Computed values

Mo in Fm-3m by SevenNet-0 (machine-learned potential) (remark: doubtful: the cell is unstable against strain in DFT) => C11 111.6 GPa, C12 197.8 GPa, C44 -59.88 GPa
aluminum phosphide in P6$_3$/mmc by optB88-vdW => C11 134.3 GPa, C12 144.4 GPa, C13 1.65 GPa, C33 16.45 GPa, C44 0.56 GPa
ordered HgCl$_{0.5}$I$_{0.5}$ in I4mm by SevenNet-0+D3(BJ) (machine-learned potential) => C11 15.76 GPa, C12 16.77 GPa, C13 14.02 GPa, C33 59.60 GPa, C44 -0.33 GPa
HfZr2TiO8 in I-42m by PBEsol (remark: doubtful: the cell is unstable against strain in DFT) => C11 408.2 GPa, C12 161.2 GPa, C13 97.82 GPa, C33 321.2 GPa, C44 24.48 GPa
CoV$_2$ in Fm$\bar{3}$m by LDA (remark: doubtful: the cell is unstable against strain in DFT) => C11 248.4 GPa, C12 175.2 GPa, C44 -24.00 GPa
MnN$_2$Na$_4$S in P4/mmm by MACE-MPA-0 (machine-learned potential) => C11 121.8 GPa, C12 32.05 GPa, C13 7.35 GPa, C33 45.79 GPa, C44 -45.60 GPa
Al$_2$Mo in Fm$\bar{3}$m by EAM (force field) => C11 24.65 GPa, C12 54.00 GPa, C44 -29.82 GPa
In2AlN2Sb in P3m1 by PET-OMAD-S (machine-learned potential) (remark: doubtful: the cell is unstable against strain in DFT) => C11 141.6 GPa, C12 73.99 GPa, C13 29.02 GPa, C33 105.8 GPa, C44 -28.17 GPa
GaIn$_2$K in F$\bar{4}$3m by PET-MAD-S 1.6 (machine-learned potential) => C11 35.19 GPa, C12 22.94 GPa, C44 -11.75 GPa
Br$_2$IRb in P4/mmm by PET-MAD-S 1.6 (machine-learned potential) => C11 12.12 GPa, C12 6.84 GPa, C13 0.08 GPa, C33 31.90 GPa, C44 -1.51 GPa
PbCdTe2 in P3m1 by PBEsol => C11 37.97 GPa, C12 24.16 GPa, C13 25.25 GPa, C33 52.08 GPa, C44 -16.81 GPa
HgPbS$_2$ in R3m by PBE+D3(BJ) (remark: doubtful: the cell is unstable against strain in DFT) => C11 77.31 GPa, C12 55.28 GPa, C13 46.83 GPa, C33 121.7 GPa, C44 -3.29 GPa